Formula; Space group; Case; Theory; Work function φ [eV]
tetragonal LaRhGe3 (100) surface; I4mm, tetragonal; 8.8 Å slab; DFT-PBEsol; 4.1
trigonal Ga2CO (11-20) surface; P3m1, trigonal; 8.3 Å slab; DFT-r2SCAN; 5.2
monoclinic ordered Hf0.5Zr0.5Si (100) surface; P21/m, monoclinic; 5.3 Å slab; DFT-PBE; 3.7
orthorhombic ordered Zr0.5Ti0.5Si2 (010) surface; Pmmn, orthorhombic; 5.4 Å slab; DFT-PBEsol; 4.2